DFT results

PaLiNaBr6 in P-31c | r2SCAN+rVV10 shifted to the HSE06 gap | photon energy hν at the 1 per micron onset of direct absorption: 4.59 eV | calculated blueshift of the absorption onset from the bandgap: 1.24 eV | photon energy hν at the 10 per micron onset of direct absorption: 5.91 eV | direct-transition absorption coefficient α(589 nm): 0.00 per μm | maximum theoretical PV efficiency for a 0.5-micrometer-thick absorber (direct absorption only): 0.3 %
PuCe2N2Se2 in C2/m | DFT-r2SCAN | average volume per atom: 21.7 Å³ per atom
YPd6Sb in P4/mmm | DFT-HSE06 | calculated energy gap: 0.00 eV
Sc(NO3)2(OH)·3H2O in P-1 | r2SCAN+rVV10 | pressure derivative of the band gap: -34.1 meV/GPa | calculated band gap volume deformation potential: 0.58 eV | calculated V(∂E_g^dir/∂V): 0.12 eV | bulk modulus B: 17.0 GPa
PtFe3Sb8 in P2/m | DFT-r2SCAN | density of states at the Fermi level with spin-orbit coupling: 0.23 per eV per atom
AlAu4Mg2La in R-3m | DFT-r2SCAN | density of states at the Fermi level with spin-orbit coupling: 0.40 per eV per atom
CaTlNaCl6 in P-31c | r2SCAN+rVV10 shifted to the HSE06 gap | long-wavelength refractive index: 1.80 | high-frequency relative permittivity: 3.23 | 589 nm refractive index: 1.85 | Δn(λ → ∞): 0.020 | Δn(589 nm): 0.021 | constringence: 21
Sb in Cmce | r2SCAN+rVV10 | bulk modulus K: 25 GPa; vs measured: Sb (R-3m): bulk modulus = 40.4 GPa (piston-cylinder compression)
V2PuRb3O8 in P-3m1 | DFT-HSE06 | calculated energy gap: 2.37 eV
Pt8Rh2V in C2/m | r2SCAN+SOC | magnetocrystalline anisotropy constant: 2.66 MJ/m³ | magneto-crystalline anisotropy energy E_MCA: 0.90 meV per magnetic atom | μ₀M_spin: 0.10 T
Y2RuRhZn in Imm2 | DFT-r2SCAN | ε_1 at 633 nm: 0.02 | imaginary relative permittivity (2nk) at 633 nm: 17
AlNaSe2 in I4/mcm | r2SCAN+SOC | VB spin splitting: 0.00 meV | valence-band linear Rashba/Dresselhaus spin-splitting coefficient: 0.00 eV Å | magnitude of the conduction-band spin splitting: 0.00 meV | CB spin-splitting coefficient α: 0.00 eV Å